DFT results

## Sc5Co2In4 [Pbam]
DFT (r2SCAN) results
width of the hyperbolic energy window: 0.00 eV
CIELAB chroma C*ab: 1
perceptual lightness L*: 76
a*: 1
b* value: -1
smallest principal value of ħω_p: 1.72 eV

## Sn5SbTe4 [I4/mmm]
DFT (r2SCAN) results
width of the hyperbolic energy window: 0.00 eV
CIELAB chroma C*ab: 4
perceptual lightness L*: 88.6
a*: 4
b* value: 0.0
smallest principal value of ħω_p: 2.44 eV

## Sc3SiN2 [P63/mmc]
DFT (r2SCAN) results
width of the hyperbolic energy window: 0.00 eV
CIELAB chroma C*ab: 4
perceptual lightness L*: 74
a*: 0.00
b* value: 4
smallest principal value of ħω_p: 1.61 eV

## Zr2TaC2 [C2/c]
DFT (r2SCAN) results
width of the hyperbolic energy window: 0.00 eV
CIELAB chroma C*ab: 4
perceptual lightness L*: 73
a*: 2
b* value: 3.8
smallest principal value of ħω_p: 3.01 eV